DFT results

A Mg-on-Ga substitution (Mg_Ga) in ordered Ga0.5Al0.5F3 [No. 148] (in the growth that favours it most) was studied in r2SCAN with HSE06 band edges (remark: further charges may be stable), where its formation energy with Fermi level in mid gap equals -0.29 eV. Interstitial K in rutile SnO2 [P42/mnm] (in the growth that favours it most) was studied in r2SCAN with HSE06 band edges, where its formation energy with Fermi level in mid gap equals 4.51 eV. A Ba-on-Sc antisite defect (Ba_Sc) in Ba2FO3Sc [No. 107] (in the growth that favours it most) was studied in r2SCAN with HSE06 band edges (remark: further charges may be stable), where its formation energy with Fermi level in mid gap equals 2.07 eV. Within r2SCAN with HSE06 band edges, V on Mg's site in MgCd7O8 [P3m1] (in the growth that favours it most) (remark: further charges may be stable; Its formation energy is below zero at every Fermi level, so either the crystal takes up this defect in bulk, or a competing phase that would limit it isn't listed) is found to have a formation energy with Fermi level in mid gap of -3.37 eV. Al on Hf's site in HfZrO4 [Cmmm] (in the growth that favours it most) was studied in r2SCAN with HSE06 band edges, where its formation energy with Fermi level in mid gap equals 0.59 eV. A Gd-on-Sn substitution (Gd_Sn) in S4Sn3Sr [No. 6] (site 1a at 0.21 0 0.51, in the growth that favours it most) was studied in r2SCAN+rVV10 with HSE06 band edges (remark: further charges may be stable), where its formation energy with Fermi level in mid gap equals 0.79 eV. A Cr-on-vanadium substitution (Cr_V) in tetragonal lanthanum vanadate [No. 141] (in the growth that favours it most) was studied in r2SCAN with HSE06 band edges, where its formation energy with Fermi level in mid gap equals -0.60 eV. A Mg-on-vanadium antisite defect (Mg_V) in magnesium pyrovanadate [No. 2] (site 2i at 0.36 0.29 0.86, in the growth that favours it most) was studied in r2SCAN with HSE06 band edges, where its formation energy with Fermi level in mid gap equals 5.25 eV. Within r2SCAN+rVV10 with HSE06 band edges, Mn on Ca's site in SrCa3Te4 [Cmmm] (site 2b at 0.5 0 0, in the growth that favours it most) is found to have a formation energy with Fermi level in mid gap of 0.42 eV. A Sb-on-Ga antisite defect (Sb_Ga) in ordered Ga0.5Al0.5Sb [No. 115] (in the growth that favours it most) was studied in r2SCAN+rVV10 with HSE06 band edges, where its formation energy with Fermi level in mid gap equals 1.32 eV. Within r2SCAN with HSE06 band edges, a Nb-on-W substitution (Nb_W) in Ba3O12SrW2Zn2 [No. 160] (site 3a at 0 0 0.38, in the growth that favours it most) (remark: further charges may be stable) is found to have a formation energy with Fermi level in mid gap of 0.15 eV. An interstitial K atom (K_i) in polar orthorhombic hafnium oxide [No. 29] (in the growth that favours it most) was studied in r2SCAN with HSE06 band edges (remark: further charges may be stable), where its formation energy with Fermi level in mid gap equals 6.08 eV. Cl on O's site in NaGaO2 [Pna21] (site 4a at 0.11 0.16 0.44, in the growth that favours it most) was studied in r2SCAN with HSE06 band edges, where its formation energy with Fermi level in mid gap equals 0.78 eV. An Al-on-In antisite defect (Al_In) in ordered In0.75Al0.25N [No. 8] (site 2a at 0 0 0, in equilibrium with the phases into which the crystal would decompose) was studied in r2SCAN with HSE06 band edges, where its formation energy with Fermi level in mid gap equals 0.10 eV. Within r2SCAN with HSE06 band edges, a Sb-on-Sn substitution (Sb_Sn) in LiNbO3-type zinc metastannate (in the growth that favours it most) is found to have a formation energy with Fermi level in mid gap of -1.29 eV. Nd on Ba's site in BaMgO2 [Cmcm] (in the growth that favours it most) was studied in r2SCAN with HSE06 band edges (remark: further charges may be stable), where its formation energy with Fermi level in mid gap equals -0.51 eV. Within r2SCAN with HSE06 band edges, a Cl-on-O substitution (Cl_O) in Ba2F4O3W [No. 9] (site 4a at 0.06 0.41 0.18, in the growth that favours it most) is found to have a formation energy with Fermi level in mid gap of 0.09 eV. A Mn-on-Ti substitution (Mn_Ti) in barium pentatitanate [No. 14] (site 4e at 0.49 0.17 0.07, in the growth that favours it most) was studied in r2SCAN with HSE06 band edges, where its formation energy with Fermi level in mid gap equals -0.05 eV. Within r2SCAN with HSE06 band edges, a K-on-Ba substitution (K_Ba) in BaN2Si [No. 64] (in the growth that favours it most) (remark: further charges may be stable) is found to have a formation energy with Fermi level in mid gap of -0.16 eV. Within r2SCAN with HSE06 band edges, interstitial Ba (Ba_i) in Ruddlesden-Popper Ba2O4Zr [No. 139] (in the growth that favours it most) (remark: further charges may be stable) is found to have a formation energy with Fermi level in mid gap of 1.18 eV. A K-on-Ba substitution (K_Ba) in Ba3Hf2O7 [No. 139] (site 4e at 0 0 0.19, in the growth that favours it most) was studied in r2SCAN with HSE06 band edges, where its formation energy with Fermi level in mid gap equals -0.63 eV. Within r2SCAN with HSE06 band edges, a W-on-vanadium substitution (W_V) in ε-silver vanadium oxide [No. 12] (site 4i at 0.15 0 0.15, in equilibrium with the phases into which the crystal would decompose) (remark: further charges may be stable) is found to have a formation energy with Fermi level in mid gap of -0.60 eV. Si on Al's site in BaAl2(P2O7)2 [P-1] (in the growth that favours it most) was studied in r2SCAN with HSE06 band edges, where its formation energy with Fermi level in mid gap equals 0.78 eV. Within r2SCAN with HSE06 band edges, an O-on-N antisite defect (O_N) in NO3PSr2 [No. 62] (in the growth that favours it most) (remark: further charges may be stable) is found to have a formation energy with Fermi level in mid gap of 0.01 eV.